Calculated properties

We ran dielectric-dependent r²SCAN hybrid on r²SCAN geometries on interstitial Al at the Si core of the Lomer edge dislocation in SiC (F-43m) (Burgers vector 1/2⟨110⟩, line along ⟨110⟩, glide plane (001), core structure: 5/7 ring, one defect per 12.3 Å of line) (remark: the same calculation in r2SCAN missed its lab check in Si; the crystal between the cell's cores is strongly sheared) and found that its binding energy to the dislocation (positive if they attract, Fermi level at mid-gap, charge +1 at the core and +3 in the bulk) is 3.27 eV.
We ran ωB97M-V/SMD//B3LYP-D4 on the aqueous cleavage of the Si-O bond of Si(OH)3-OSi(OSiH3)3 (a cluster model of SiO2) by HF2⁻ (3 further explicit waters, etchant at 1 mol/L, associative path) (remark: this method missed its lab check; in ωB97M-V/SMD it lies below a neighboring minimum, so is no barrier from that side) and found that its Gibbs energy of the second transition state relative to the separated reactants (H transfer, 25 °C) is 23.4 kJ/mol.
We ran r²SCAN+rVV10 on the band of the antisymmetric deformation of CH3 bonded to N (the higher in wavenumber of 2 such; 2 modes per cell) at the reacting site before the step NMe2* + H* → HNMe2 (earlier: HNMe2 dissociates at a bond to H) on bare (110)-oriented Mo (1.1 nm² surface cell) (remark: such values missed their lab check in r2SCAN+rVV10) and found that its harmonic wavenumber of the band's lowest mode is 1464 cm-1 and its harmonic wavenumber of the band's highest mode is 1476 cm-1.
We ran CCSD(T)//ωB97X-D3(BJ) on the gas-phase dissociative electron attachment e⁻ + Ni(MeCp)H → Ni(MeCp) + H⁻ (remark: not checked against measurements) and found that its thermochemical threshold energy at 0 K is 2.10 eV.
When an O atom (bonded to 4 In at 2.14 to 2.39 Å) in amorphous In-Zn oxide (In:Zn = 5:1) (defect-free, quenched sample 5) is calculated with HSE06 on r²SCAN geometries (remark: such values missed their lab check; a learned potential made the glass), the quadrupole coupling C_Q of ¹⁷O is 1.30 MHz.
We ran r²SCAN ΔSCF on r²SCAN+rVV10 geometries on an F atom (in F4Ta; bonded to Ta, and to Hf of the surface; F-Ta 2.00 Å, F-surface Hf 2.20 Å) of reacted TaF5 (split into F4Ta (on Hf and O) and F (on Hf)) on bare monoclinic HfO2(-111) (coverage 0.76 per nm²) (remark: not checked against measurements; other products may be lower) and found that its core-level F 1s binding-energy shift (relative to F bonded to Ta in gaseous TaF5, a mean over 5 such atoms) is -2.37 eV, its initial-state part of the F 1s shift (relative to F bonded to Ta in gaseous TaF5, a mean over 5 such atoms) is -0.86 eV and its final-state (screening) part of the F 1s shift (relative to F bonded to Ta in gaseous TaF5, a mean over 5 such atoms) is -1.51 eV.
When the 12 non-hydroxyl O atoms (those within 4 Å of the defect) at interstitial H (charge -1; as a hydroxyl; nearest metals Ga at 2.3 Å, Zn at 2.4 Å, In at 2.7 Å, Zn at 2.8 Å and In at 2.9 Å) in amorphous 5:1:3 indium-gallium-zinc oxide is calculated with r2SCAN meta-GGA (remark: not checked against measurements; a learned potential made the glass; it may ionize in a larger cell; metals trap two of the electrons, and in HSE06 such forms are almost never as stable as charge +1; includes a lasting rearrangement of the glass; without the cell's charged background, about 0.2 eV higher per unit of positive charge), the mean initial-state O 1s binding-energy shift (relative to the same atoms without the defect) is 0.08 eV.
When the etch step (*N)2SiF2 + HCl(g) → (*N)SiClF2 + *NH (HCl breaking the Si-N back bond; once the site has reacted with 1 HF) on β-Si3N4(10-10) with 4.5 NH2 and 4.5 NH per nm² (1.32 nm² cell) is calculated with RPBE//r²SCAN+rVV10 (remark: r2SCAN+rVV10 missed its lab check on barriers; a higher saddle may lie on the way; the saddle covers only a later part of the step), the transition-state energy (relative to the separated reactants) is 1.46 eV.
We ran r2SCAN meta-GGA on an In-for-Al substitution (InAl) in alpha-Al$_{2}$O$_{3}$ (R$\bar{3}$c) (net magnetization 1 μB (q = -1), 0 μB (q = -2)) (remark: one charge is never the lowest (negative U)) and found that its mass-weighted displacement ΔQ between the charge states (-1/-2) is 2.45 amu^½ Å and its largest displacement of an atom between the charge states (-1/-2) is 0.19 Å.
When interstitial Pd in rock-salt PbSe (Fm-3m) (with the pure elements as reservoirs) is calculated with HSE06 hybrid DFT (remark: a lower state may be missing; a hybrid suits this metal reservoir poorly; not checked against measurements), the formation energy with Fermi level in mid gap is 0.47 eV, the most stable charge with Fermi level in mid gap is 0.00 e and the formation energy with Fermi level at valence band top (charge 0) is 0.47 eV.
We ran r²SCAN+rVV10 + harmonic transition-state theory on rescaled r²SCAN geometries and vibrations on H hopping between interstitial positions in Ta$_{4}$N$_{3}$ (I4/mmm) (over-barrier hopping only, along the fastest axis, (001) in-plane) (remark: not checked against measurements) and found that its log10 of the diffusivity in m²/s (100 °C) is -46.4, its log10 of the diffusivity in m²/s (400 °C) is -28.1, its log10 of the diffusivity in m²/s (800 °C) is -19.7, its activation energy of diffusion (Arrhenius slope at 400 °C) is 3.03 eV and its log10 of the diffusion prefactor D0 in m²/s (400 °C) is -5.5.
When the reaction Sr-O + HF → Sr-F + H-O of one molecule with one Sr-O bond in vitreous SrTiO$_{3}$ (bond length 2.54 Å, site chosen for a low product, attacked atom Sr (7 O), leaving atom O (1 Ti, 3 Sr, at 100°, 104° and 146° to the bond)) is calculated with PBE0-D3(BJ) on r²SCAN+rVV10 geometries (remark: a learned potential made the glass), the calculated gap of the cell at Γ (before the molecule comes) is 5.65 eV.